[optB88-vdW//rev-vdW-DF2] the reaction CH3CH2I* → C2H5* + I* on Ru(0001) precovered with 1.3 hfac per nm², 1.59 nm² cell, hfac: hexafluoroacetylacetonate (remark: not checked against measurements): surface reaction energy ΔE, each adsorbate in its own cell = -1.38 eV
[r2SCAN+rVV10//rev-vdW-DF2] dissociation of adsorbed CH3CH2OH into adsorbed CH3CHOH and H on F-precovered Rh(111) (9.9 F atoms per nm²), 1.01 nm² cell (remark: not checked against measurements; includes a transfer of charge that depends on the cell, and is probably overstated; the slab's lower magnetic state isn't used): surface reaction energy ΔE, each adsorbate in its own cell = -0.18 eV